Simulation summary

Crystal & System & Theory & Remark & Result \\
\hline
gaseous Ni(C2Me2)(CO)2⁺ & doublet, cation of: (2-butyne)dicarbonylnickel & ωB97X-D3(BJ) & - & Hirshfeld charge on the Ni atom 0.20 e; Hirshfeld charge on the 2-butyne ligand 0.38 e; Hirshfeld charge on each carbonyl ligand 0.21 e; Hirshfeld spin population on the Ni atom 0.90; Hirshfeld spin population on the 2-butyne ligand 0.06; Hirshfeld spin population on each carbonyl ligand 0.02 \\
gaseous Ni(C2H4)(CO) & name: carbonyl(ethylene)nickel & ωB97X-D3(BJ) & - & Hirshfeld charge on the Ni atom 0.07 e; Hirshfeld charge on the ethylene ligand -0.02 e; Hirshfeld charge on the carbonyl ligand -0.05 e \\
gaseous NiCl2(NH3) & name: amminedichloronickel & ωB97X-D3(BJ) & - & Hirshfeld charge on the Ni atom 0.34 e; Hirshfeld charge on each Cl atom -0.32 e; Hirshfeld charge on the ammine ligand 0.30 e; Hirshfeld spin population on the Ni atom 1.68; Hirshfeld spin population on each Cl atom 0.12; Hirshfeld spin population on the ammine ligand 0.08 \\
gaseous NiCl⁻ & triplet, anion of: nickel monochloride & ωB97X-D3(BJ) & a ground state's spin is unsure & Hirshfeld charge on the Ni atom -0.48 e; Hirshfeld charge on the Cl atom -0.52 e; Hirshfeld spin population on the Ni atom 1.93; Hirshfeld spin population on the Cl atom 0.07 \\